First-principles data

* cubic Ca2NF [Fd-3m, No. 227], mobile electrons: r2SCAN with spin–orbit coupling highest power factor over relaxation time (with a coefficient of at least 100 microvolt per K, 600 K) 7.7 ×10¹⁰ W/(m K² s), highest power factor over relaxation time (with a coefficient of at least 100 microvolt per K, 900 K) 20 ×10¹⁰ W/(m K² s)
* hexagonal HgKSb [P63/mmc, No. 194], positive charge carriers (holes): r2SCAN with spin–orbit coupling (remark: The undoped crystal's own electrons and holes change the coefficient by 10 μV/K or more up to 10¹⁹ per cm³ at 300 K, up to 10²⁰ at 600 K and up to 10²⁰ at 900 K, and the second set's often at heavier doping and lower temperature too. Those values, of which some even have their sign reversed, hang on the gap, and on giving electrons and holes the same relaxation time. r2SCAN usually makes a gap too narrow. HSE06 gives these bands a gap of 0.29 eV) highest power factor over relaxation time (300 K) 10 ×10¹⁰ W/(m K² s), highest power factor over relaxation time (600 K) 21 ×10¹⁰ W/(m K² s), highest power factor over relaxation time (900 K) 37 ×10¹⁰ W/(m K² s)
* monoclinic MgCuYSe3 [P21/m, No. 11], mobile electrons: r2SCAN with spin–orbit coupling (remark: The undoped crystal's own electrons and holes change the coefficient by 10 μV/K or more up to 10¹⁸ per cm³ at 900 K, and the second set's often at heavier doping and lower temperature too. Those values hang on the gap, and on giving electrons and holes the same relaxation time. r2SCAN usually makes a gap too narrow. HSE06 gives these bands a gap of 1.54 eV) Seebeck coefficient at 900 K (doping 1e+18 per cm³) -510 μV/K, Seebeck coefficient at 900 K (doping 1e+19 per cm³) -356 μV/K, Seebeck coefficient at 900 K (doping 1e+20 per cm³) -173 μV/K
* tetragonal Ba3SiS5 [I4/mcm, No. 140], calculated at 300 K: r2SCAN+rVV10 frequency below which heat is carried (50%) 39 cm-1, frequency below which heat is carried (90%) 154 cm-1
* orthorhombic SnCaBaSb2 [Cmc21, No. 36]: r2SCAN+rVV10 vibrational free energy (50 K) 16 meV/atom, vibrational free energy (100 K) 8 meV/atom, vibrational free energy (200 K) -24 meV/atom, vibrational free energy (298 K) -67 meV/atom, vibrational free energy (600 K) -245 meV/atom, vibrational free energy (1000 K) -541 meV/atom
* 2H-MoSe2, calculated at 600 K: r2SCAN+rVV10 lattice thermal conductivity 17 W/(m K), isotopically pure lattice thermal conductivity 17 W/(m K), lattice thermal conductivity in 100 nm grains 9.5 W/(m K), lattice thermal diffusivity 8.5 mm²/s, isochoric heat capacity 1.96 MJ/(m³ K), heat capacity weighted anharmonic linewidth percent of frequency 0.67
* orthorhombic PdK2Se2 [Immm, No. 71]: r2SCAN+rVV10 highest phonon frequency 248 cm-1, highest longitudinal phonon frequency at gamma 248 cm-1, mean phonon frequency 130 cm-1, Debye temperature of the mean phonon frequency 250 K, widest phonon gap 19 cm-1, zero point energy 24.2 meV/atom
* tetragonal RuNb2B2 [P4/mnc, No. 128]: DFT-r2SCAN highest mode slope 3.8 cm-1/GPa, highest mode Gruneisen parameter 1.73, least Gruneisen parameter of modes from 50 cm-1 0.7, bulk modulus 282 GPa